amorphous InGaZnO_x (In/Ga/Zn molar ratio 1/3/2), Zn atom (bonded to 5 O; 3.80 Å from the defect) at interstitial H (charge +1; as a hydroxyl; nearest metals Zn at 2.4 Å, Zn at 2.5 Å, In at 2.6 Å, Zn at 2.7 Å and Zn at 3.0 Å); r2SCAN (remark: such values missed their lab check; a learned potential made the glass); quadrupole coupling C_Q of ⁶⁷Zn 20.7 MHz; field-gradient asymmetry η 0.80
a-InGaZnO$_{4}$ (low density, 5.53 g/cc), Zn atom (bonded to 4 O; 2.81 Å from the defect) at interstitial H (charge -1; as a hydroxyl; nearest metals Zn at 2.5 Å, Ga at 2.6 Å, In at 2.7 Å, Zn at 2.8 Å and Ga at 3.0 Å); r2SCAN (remark: such values missed their lab check; a learned potential made the glass; the structure isn't a minimum in HSE06; metals trap two of the electrons, and in HSE06 such forms are almost never as stable as charge +1; includes a lasting rearrangement of the glass); quadrupole coupling C_Q of ⁶⁷Zn 26.8 MHz; field-gradient asymmetry η 0.38